Computed values

| crystal | symmetry | case | functional | remark | result |
|---|---|---|---|---|---|
| amorphous Al2O3 with 7.2 OH per nm² | - | C atom (bonded to 3 H and C) of intact adsorbed RuCpEt(CO)2, coverage 0.90 per nm² | HSE06 ΔSCF on r2SCAN+rVV10 geometries | not checked against measurements; one small patch, and a learned potential made the glass; the surface is metastable, as it has a lower form | core-level C 1s binding-energy shift (relative to C bonded to 3 H and C in gaseous RuCpEt(CO)2) -0.26 eV |
| polar dissociation of an isolated S2F2 molecule to SSF⁺ and F⁻ by electron impact | - | parent molecule: disulfur difluoride | PBE0-D3(BJ)//ωB97X-D3(BJ) | not checked against measurements | thermochemical threshold energy at 0 K 9.24 eV |
| MoO2Cl2 on Mo(321) | - | - | RPBE//rev-vdW-DF2 | the same calculation in rev-vdW-DF2 missed its lab check; some starts fell apart, so it may be short-lived | adsorption energy (negative if bound) -4.15 eV; formation energy (against Mo(s), HCl(g), H2O(g) and H2(g)) -4.89 eV |
| a-SiCN:H (39 at.% H, Si36N22C28H54) | - | reaction Si-CH3 + HCl → Si-Cl + CH4 of one molecule with one Si-CH3 bond, at one 1.87 Å bond picked for a low transition state and for a low product, with the attacked Si bonded to 2 N and 2 C, and the leaving C to 3 H and 1 Si at angles of 110°, 111° and 113° to the bond | rev-vdW-DF2 on r2SCAN+rVV10 geometries | the same calculation in r2SCAN+rVV10 missed its lab check on reaction energies; the glass is a bond-switching model | reaction energy (from the free gas and the empty glass, with the by-product removed to the gas, negative if favourable) -1.27 eV |
| gas-phase dissociation Hf(NH2)(NMe2) → Hf(NH2) + NMe2 | - | - | CCSD(T)//ωB97X-D3(BJ) | not checked against measurements | bond dissociation energy at 0 K 4.04 eV |
| oxidative attack of peracetic acid on the Si–Ge bond of SiH(GeH3)(OH)–GeH3 (a cluster mimicking SiGe) in aqueous medium | - | 3 further explicit waters, etchant at 1 mol/L, multistep oxidation | ωB97M-V/SMD//B3LYP-D4 | this method missed its lab check | electronic energy of the reactant complex relative to the separated reactants -40.6 kJ/mol; electronic energy of the first transition state relative to the separated reactants (Si-O forms and 2 H transfers) 12.3 kJ/mol; electronic energy of the first intermediate relative to the separated reactants (adduct) 6.7 kJ/mol; electronic energy of the second transition state relative to the separated reactants (2 H transfers) 8.8 kJ/mol; electronic energy of the second intermediate relative to the separated reactants (adduct) -24.9 kJ/mol; electronic energy of the third transition state relative to the separated reactants (Si-O forms, Ge-O forms, Si-Ge breaks and O-O breaks) 22.8 kJ/mol |
| Si(100)-(2×1), with one H on each dimer atom | - | band of the umbrella of CH3 bonded to Al (2 modes per cell) at the reacting site after the step Si-H* + AlMe3 → Si-AlMe2* + CH4, 1.2 nm² cell | rev-vdW-DF2 | the product may have lower forms | harmonic wavenumber (intensity-weighted mean) 1173 cm-1 |
| Ir(111), with a quarter layer of O in fcc hollows (2×2) | - | intact adsorbed C2H6, coverage 0.98 per nm² | r2SCAN on r2SCAN+rVV10 geometries | - | work function with the adsorbate 5.27 eV |
| isolated neutral Al–Sc atom pair | - | lowest electronic state found, relative to the separate atoms | scalar-relativistic r2SCAN | not checked against measurements | interaction energy (0.15 Å apart) 9676.8 eV; interaction energy (0.2 Å apart) 5545.7 eV; interaction energy (0.25 Å apart) 3490.7 eV; interaction energy (0.3 Å apart) 2380.2 eV; interaction energy (0.35 Å apart) 1696.9 eV; interaction energy (0.4 Å apart) 1194.5 eV |
| rutile TiO2 with 1 Bi for Ti and 1 F for O in 8 formula units | - | lowest arrangement found, stress-free, space group Cm, the ideal rutile cell's axes a ≤ b | PBEsol on r2SCAN+rVV10 geometries | not checked against measurements | mean Born effective charge of Ti along a 5.53 e; mean Born effective charge of Ti along b 5.53 e; mean Born effective charge of Ti along c 6.69 e; mean Born effective charge of Bi along a 4.84 e; mean Born effective charge of Bi along b 4.84 e; mean Born effective charge of Bi along c 6.06 e |
| α-cristobalite SiO2(101) slab bearing 4.9 single silanols (≡Si-OH) per square nanometer of surface | - | band of the umbrella of CH3 bonded to N (mixed with the antisymmetric deformation of CH3 bonded to Si; 2 modes per cell) at the reacting site after the step O-H* + SiMe2(NMe2)2 → O-SiMe2(NMe2)* + HNMe2, 1.6 nm² cell | DFT-PBEsol | not checked against measurements; the product may have lower forms; rough, from few k-points | infrared intensity (per cell, summed over both in-plane directions) 11 km/mol |
| HfO2 | Pca21, orthorhombic | F-for-O substitution paired with a N-for-O substitution, charge +2, at a 3-fold site of O, C1 symmetry, atom: the defect's F, with 3 Hf and 2 O as neighbours | DFT-r2SCAN | - | on-site force constant (stiffest axis, with all other atoms held) 13.1 eV/Å²; on-site force constant (middle axis, with all other atoms held) 6.89 eV/Å²; on-site force constant (softest axis, with all other atoms held) 4.17 eV/Å² |